Calculated properties

compound	system	functional	remark	N 1s BE (vs. E_vac of the adsorbate-free surface, one-point calibration to experiment) [eV]
HfO₂(001) (monoclinic, aminated, 3.8 bridging NH₂ + 3.8 bridging OH per nm²)	N atom (bonded to 2 C and Hf; one of 3 alike) of intact adsorbed Hf(NMe2)4, θ = 0.95 nm⁻²	r²SCAN ΔSCF on r²SCAN+rVV10 geometries	its lab check passed, but had no case like this; the surface is metastable, as it has a lower form; at best metastable, as a reacted form is lower	401.89